DFT results

gas-phase dissociative electron attachment e⁻ + Hf(OtBu)4 → Hf(OtBu)3 + OtBu⁻ by B2GP-PLYP-D3(BJ)//ωB97X-D3(BJ) (remark: not checked against measurements) -> 0 K thermochemical threshold energy 3.55 eV
bare Co(0001), reaction Ru(EtCp)2 → Ru(EtCp)* + EtCp* (Ru(EtCp)2 = bis(ethylcyclopentadienyl)ruthenium) at a full inhibitor layer of 3-hexyne (bound by hexyne → C6H9* + ½ H2; 3.4 per nm²), 1.47 nm² cell, gas at 10 Pa by transition-state theory on optB88-vdW//r2SCAN+rVV10 (remark: not checked against measurements; a surface atom is drawn up, over an unknown barrier; from a constrained structure, not a true saddle; the final products' energy is unknown; with estimated vibrations) -> lg(r_net / s⁻¹) per site, competing pathways excluded, T = 150 °C -58.6, lg(r_net / s⁻¹) per site, competing pathways excluded, T = 250 °C -47.6, lg(r_net / s⁻¹) per site, competing pathways excluded, T = 350 °C -40.2
cubic AlOs in No. 221, off-center C_Al by DFT-r2SCAN (remark: not checked against measurements) -> relative formation energy of C (most stable site = 0) under extreme Os-rich conditions, at which a native defect forms at no energy cost 1.08 eV, relative formation energy of C (most stable site = 0) under extreme Al-rich conditions, at which a native defect forms at no energy cost 2.04 eV, defect formation energy relative to the lowest-energy C site, with chemical potentials halfway between their extremes 1.56 eV
RuCl adsorbate on RuAl(100), Al-terminated by RPBE//rev-vdW-DF2 (remark: the same calculation in rev-vdW-DF2 missed its lab check) -> formation energy (reference species: Ru(s), HCl(g), H2(g)) -0.66 eV
reaction Ir(CH2CHCHCH2)(Cp)* + O* → Ir(CH2CHCHCH2)* + cyclo[CH(O)CHCHCHCH]* on Ir(211) by optB88-vdW//rev-vdW-DF2 (remark: this method puts whole depositions too far uphill) -> ΔE of reaction with adsorbates at infinite separation -0.97 eV
aqueous cleavage of the Si-O bond of SiH2(OSiH3)-OSiH3 (a cluster model of hydrogen silsesquioxane) by acid hydrolysis with H3O⁺, 3 additional explicit water molecules, 1 M etchant, associative mechanism by DLPNO-CCSD(T)/CBS//B3LYP-D4 plus ωB97M-V/SMD solvation (remark: this method missed its lab check; probably too high, as the hydronium must stay beside the bond) -> G(reactant complex) − G(separated reactants) at 25 °C 43.9 kJ/mol, first transition-state free energy with respect to infinitely separated reactants (silicon–oxygen bond formation and hydrogen transfer, 25 °C) 87.4 kJ/mol, G_rel of the intermediate (adduct, 25 °C, separated reactants as reference) 72.6 kJ/mol, G_rel of transition state 2 (H transfer and Si–O bond rupture, 25 °C, zero at the isolated reactants) 89.0 kJ/mol, Gibbs free energy of the product complex relative to the separated reactants at 25 °C 58.9 kJ/mol
SiMe3Cl adsorbed on bare Cu2O(111), coverage 0.81 per nm², intact by HSE06-D3//r2SCAN+rVV10 (remark: not checked against measurements; at best metastable, as a reacted form is lower in r2SCAN+rVV10) -> E_ad (negative values indicate attraction to the surface) -1.26 eV
otherwise clean Si0.5Ge0.5(001) in its 2×1 reconstruction, reaction Cl* + H* → HCl(g) (recombinative desorption) at neighbouring atoms of two dimers in one row (Si-Cl and Si-H), 2.46 nm² surface cell by r2SCAN+rVV10 (remark: this method missed its lab check on barriers; no saddle was found; one random arrangement of the alloy) -> E_a 2.68 eV
ZrCl4 adsorbed on Si(100)-(2×1), with one NH2 and one H on each dimer, and every NH2 on the same side of the row, coverage 0.85 per nm², intact by RPBE-D3//r2SCAN+rVV10 (remark: not checked against measurements) -> E_ad (negative values indicate attraction to the surface) -1.54 eV
gaseous AsH2(SiH3), name: (silyl)arsine by PBE0-D3(BJ)//ωB97X-D3(BJ) (remark: not checked against measurements; the ion is at best metastable) -> AEA -0.31 eV, negative-ion vertical detachment energy 0.84 eV
gas-phase dissociative electron attachment e⁻ + InMe3(NCMe) → InMe3⁻ + MeCN, NCMe: acetonitrile by B2GP-PLYP-D3(BJ)//ωB97X-D3(BJ) (remark: not checked against measurements) -> 0 K thermochemical threshold energy 0.28 eV
free-standing (110) slab of monoclinic (P21/c) ZrO2 with 8 cation layers, 2 F in place of one O, substitution density 3 per 39 Å² on each surface by r2SCAN+rVV10 (remark: not checked against measurements) -> average cation–F bond length for surface F coordinated to 1 cation 1.88 Å, mean q_Bader of surface F bound to 1 cation -0.65 e, avg. bond length of surface F (CN = 2) 2.17 Å, Bader partial charge averaged over surface fluorine atoms bridging 2 cations -0.76 e, avg. bond length of surface O (CN = 3) 2.09 Å, Bader partial charge averaged over surface oxygen atoms bridging 3 cations -1.28 e
non-crystalline HfO2 with 6.7 surface OH groups per square nanometer, reaction O-H* + MoOF4 → O-MoF4(OH)*, 1.19 nm² supercell by r2SCAN+rVV10 (remark: this method missed its lab check on barriers; a higher saddle may lie on the way; one patch of a glass that a learned potential made; other bonds change too; the saddle may be that of another motion) -> transition-state energy relative to the separated reactants -0.99 eV
V_O defect in amorphous In-Ga-Zn oxide, In/Ga/Zn = 2/3/1, model 6 (174 atoms/cell), Fermi level at E_C, reservoir ½O2 by HSE06 (relaxed in HSE06) (remark: a learned potential made the glass; not checked against measurements) -> formation energy at the most stable site in charge state +2 2.20 eV, formation energy at the most stable site in charge state 0 2.49 eV
cyclo[C(CH2CH3)CH2CH2CHCHCH] adsorbed on Ru(10-11) by rev-vdW-DF2 (remark: this method missed its lab check on binding energies) -> free energy of adsorption with harmonic vibrational contributions at 200 °C and 10 Pa -1.51 eV, free energy of adsorption with harmonic vibrational contributions at 300 °C and 10 Pa -1.21 eV, free energy of adsorption with harmonic vibrational contributions at 400 °C and 10 Pa -0.91 eV
F adsorbed on Pt(111), 5 F* per cell, areal density 10.6 nm⁻², weakest-binding F at its minimum-energy site, other F* staying adsorbed by rev-vdW-DF2 -> signed vertical distance of F above the clean slab's top atoms 1.49 Å, d_min(F–Pt) 2.26 Å, r(F···F) to the closest other F in the layer 2.95 Å, Bader charge of the fluorine atom -0.49 e
ZnO (P63mc) with F on 1.39% of the O sites (5.9×10²⁰ cm⁻³), periodic array of neutral dopants, at the undoped r2SCAN lattice, no spin-orbit coupling by LAK on r2SCAN geometries (remark: not checked against measurements) -> calculated band gap of the pristine host 1.463 eV
interstitial oxygen in amorphous In2O3, site geometry at q = 0: peroxide, O(1)–In 2.12, 2.20 Å, O(2)–In 2.17, 2.21 Å, E_F = E_C, ½O2 reference by DFT-HSE06 (remark: a learned potential made the glass; not checked against measurements, and a related check on crystals missed; a single hole may be bound too weakly; one site in one model) -> E_form, charge state -1 1.16 eV
non-crystalline SiO2 carrying 4.1 OH per nm² of surface, C atom (in a molecule with no bond to the surface; bonded to 3 H and C) of intact adsorbed butanal, coverage = 0.69/nm2 by r2SCAN ΔSCF on r2SCAN+rVV10 geometries (remark: not checked against measurements; one small patch, and a learned potential made the glass; the surface is metastable, as it has a lower form; at best metastable, as a reacted form is lower) -> core-level C 1s binding-energy shift (relative to C bonded to 3 H and C in gaseous butanal) -0.86 eV, initial-state part of the C 1s shift (relative to C bonded to 3 H and C in gaseous butanal) 0.01 eV, final-state (screening) part of the C 1s shift (relative to C bonded to 3 H and C in gaseous butanal) -0.87 eV
GdAlO3 perovskite in Pnma by r2SCAN+rVV10 with PBEsol's Born charges and ε∞ -> static ε_r (at 0 K) 17.6
non-crystalline InGaZnO4 carrying 6.9 OH per nm² of surface, Ti atom (in Cl3Ti; bonded to 3 Cl, and to 2 O of the surface) of the adsorbed product of the step O-H* + TiCl4 → O-TiCl3* + HCl, coverage = 0.86/nm2 by r2SCAN ΔSCF on r2SCAN+rVV10 geometries (remark: not checked against measurements; one small patch, and a learned potential made the glass; the surface is metastable, as it has a lower form; the product may have lower forms; less sure for a transition metal in a compound) -> initial-state Ti 2p3/2 chemical shift referenced to Ti bonded to 4 Cl atoms in the free TiCl4 molecule -1.09 eV
wurtzite AlN with 8.33% Mg and 8.33% Ti on the cation sublattice, Al40Mg4Ti4N48 SQS (one configuration), (0001) film strained biaxially by -3%, homogeneous +P to -P or reverse switching through the layered hexagonal structure by r2SCAN+rVV10 (remark: this method missed its lab check; real films switch at far lower fields) -> forward intrinsic coercive field (maximum-slope estimate from the switching path) 44.5 MV/cm, E_c,int from the path's maximum slope, backward direction 43.4 MV/cm
isolated neutral La–Bi atom pair, lowest electronic state obtained, classical binary collision, repulsive part of the potential only, energy in the centre-of-mass frame by scalar-relativistic MP2 (remark: not checked against measurements) -> momentum-transfer cross section at 100 eV 6.74 Å², momentum-transfer cross section at 300 eV 4.24 Å², momentum-transfer cross section at 1000 eV 2.40 Å², momentum-transfer cross section at 3000 eV 1.34 Å²
clean (110) facet of W, thiophene adsorbed, 1.13 nm² supercell by transition-state theory on rev-vdW-DF2//r2SCAN+rVV10 (remark: this method missed its lab check on desorption) -> Arrhenius activation energy of molecular desorption at 250 °C 2.69 eV, 150 °C rate constant for desorption as the intact molecule, as log10(k/s⁻¹) -13.9, 250 °C rate constant for desorption as the intact molecule, as log10(k/s⁻¹) -7.8, 350 °C rate constant for desorption as the intact molecule, as log10(k/s⁻¹) -3.6, 450 °C rate constant for desorption as the intact molecule, as log10(k/s⁻¹) -0.7